{"formula": "CuPdTi4", "sg": "#65", "xc": "DFT (r2SCAN)", "unscreened plasma energy of free electrons [eV]": 3.61, "least unscreened plasma energy over polarisations [eV]": 3.42, "lowest plasmon [eV]": 13.85, "plasmonic quality −ε1/ε2 at 633 nm": 0.13, "sunlight absorbed by an opaque piece [%]": 39, "daylight through a 10 nm film [%]": 17}